WC-type TaN, (11-20)-oriented surface, 8.8 Å slab by DFT-PBEsol => vacuum work function 4.49 eV; vs lab value: TaN (phase not stated): work function 4.3 eV (film, approximate, gate metal)
Ta2Mo2O11 (R-3m), sheet, thickness 1 layer by PBE+D3(BJ) => ⟨dNN⟩ 1.814 Å, separation of the outermost nuclei along the surface normal 9.188 Å, lattice constant a 5.693 Å
NbP (I41md), (1 1 0)-oriented surface, 3.5 Å slab by DFT-PBE => vacuum work function 4.07 eV
LiSr2CoN2 (P42/mnm), Mg atom occupying a Li lattice site, 1 out of 4 by DFT-PBE (remark: doubtful: the moment doesn't fit the electron count, so bands are partly filled on this k-mesh) => cell spin magnetic moment 7.516 Bohr magnetons, largest local spin magnetic moment μ_spin 1.527 Bohr magnetons
S (Cmmm), (0 0 1)-oriented surface, 15.5 Å slab by DFT-PBE => DOS within ~0.2 eV of EF 0.526 states/eV per atom
TiHf2NbSi4 (Pmmm) by PET-OMAD-S (machine-learned potential) => average volume per atom 16.0 Å^3/atom
GeBi2Sb2Te7 (P3m1), Br atom occupying a Te lattice site (site 2 of 7), 1 out of 21 by DFT (LDA) (remark: doubtful: it includes the strain energy of another functional's geometry) => substitutional energy -0.31 eV
monoclinic Nb6C5 (C2/m), (110) surface, 9.1 Å film by DFT-PBE => DOS within ~0.2 eV of EF 0.516 states/eV per atom